{"compound": "gaseous V(OH)(OEt)3⁻", "system": "triplet, anion of: triethoxo(hydroxo)vanadium", "method": "ωB97X-D3(BJ)", "Hirshfeld charge q(V) [e]": 0.43, "OH group charge (Hirshfeld) [e]": -0.31, "Hirshfeld charge per OEt group [e]": -0.38, "integrated spin density on the V atom (Hirshfeld partitioning)": 1.79, "OH ligand Hirshfeld spin population": 0.05, "Hirshfeld spin population on each ethoxo ligand": 0.05}